DFT results

crystal & symmetry & system & method & remark & result \\
\hline
Y10In3Te3 & #189 & - & TASK & - & D(E) averaged from about 0.4 eV below to about 0.4 eV above EF 0.578 states/eV per atom \\
double perovskite strontium aluminum tantalate & - & Ag_Ta defect, 1 in 4 & MACE-MPA-0 (machine-learned potential) & - & substitutional energy 13.37 eV \\
(0 0 1) Au2Ag surface & #139 & 18.4 Å film & BEEF-vdW & - & surface energy per unit area 0.77 J/m^2 \\
(11-20) VWTaC3 surface & #156 & 6.1 Å film & rev-vdW-DF2 & - & D(E) averaged from about 0.2 eV below to about 0.2 eV above EF 0.496 states/eV per atom \\
Pt2Cu3 & #84 & Ga_Pt defect, 1 in 12 & OFR2 & doubtful: it includes the strain energy of another functional's geometry & substitutional energy -0.86 eV \\
Y4Ni2SnGe4 & #2 & Ga_Ge defect (8-fold site), 1 in 12 & PBEsol & - & D(E) averaged from about 0.4 eV below to about 0.4 eV above EF 0.464 states/eV per atom \\
(1 0 1) WIr5Al4 surface & #123 & 11.4 Å film & optB88-vdW & - & D(E) averaged from about 0.2 eV below to about 0.2 eV above EF 0.392 states/eV per atom \\
TiFeP & #189 & - & PBEsol & - & D(E) averaged from about 0.2 eV below to about 0.2 eV above EF 0.762 states/eV per atom \\
Fe4PtNi & Pmmm & - & PBEsol & doubtful & D(E) averaged from about 0.2 eV below to about 0.2 eV above EF 0.918 states/eV per atom; spin polarisation near the Fermi level -53.99 % \\
HfPdAgIn & #216 & Cd_In defect, 1 in 8 & PBEsol & doubtful & substitutional energy 0.30 eV \\
SnGe4S4Se & Cm & - & HISS & - & calculated maximum gap around the Fermi energy 0.475 eV; calculated electronic gap between occupied and empty levels 0.475 eV \\
(1 0 0) In3Ga2AsSb4 surface & #44 & 4.4 Å film & HSE06 & - & calculated Eg 1.38 eV \\